the (0001) Fe<sub>3</sub>Pt surface in P6<sub>3</sub>/mmc (film 14.9 angstroms in thickness) was studied in MEAM (force field), where its surface energy σ equals 2.32 J/m².

The (11-20) surface of MoRhCo2 in P3m1 (8.0 Å film) was studied in r²SCAN+rVV10 (remark: doubtful: it includes the strain energy of another functional's geometry), where its surface energy σ equals 2.67 J/m².

the (10-11) Mg<sub>4</sub>Au<sub>2</sub>In surface in R-3m (film 4.0 angstroms in thickness) was studied in rev-vdW-DF2 (remark: doubtful: it includes the strain energy of another functional's geometry), where its surface energy σ equals 0.93 J/m².

The (100) surface of UPtGe in Imm2 (4.3 Å film) was studied in r2SCAN (remark: doubtful: it includes the strain energy of another functional's geometry), where its surface energy σ equals 1.42 J/m².

Within LDA, the (110) surface of Ag2HgGeSe2Te2 in Fmm2 (15.3 Å film) (remark: doubtful: it includes the strain energy of another functional's geometry) is found to have a surface energy σ of 0.43 J/m².

Within HSE06, the (110) β-cobalt pyroarsenate surface (film 9.9 angstroms in thickness) is found to have a surface energy σ of 0.35 J/m².

Within PBEsol, the (010) Pt<sub>6</sub>Cu<sub>5</sub>Al surface in Cmmm (film 17.6 angstroms in thickness) is found to have a surface energy σ of 2.10 J/m².

Within r²SCAN+SOC, the (010) Sn<sub>6</sub>AsTe<sub>3</sub>S<sub>2</sub> surface in C2/m (film 19.1 angstroms in thickness) (remark: doubtful: it includes the strain energy of another functional's geometry) is found to have a surface energy σ of 0.18 J/m².

the (10-10) Zr<sub>2</sub>N surface in P-3m1 (film 5.6 angstroms in thickness) was studied in r2SCAN, where its surface energy σ equals 2.37 J/m².

The (010) surface of MgCN2 in Pnma (8.1 Å film) was studied in PET-MAD-S 1.6 (machine-learned potential), where its surface energy σ equals 0.80 J/m².

Within r2SCAN, the (101) Ti<sub>3</sub>Fe<sub>2</sub>Ga surface in P4/mmm (film 8.3 angstroms in thickness) is found to have a surface energy σ of 2.38 J/m².

the (101) TiAu<sub>2</sub> surface in I4/mmm (film 15.8 angstroms in thickness) was studied in r2SCAN, where its surface energy σ equals 1.94 J/m².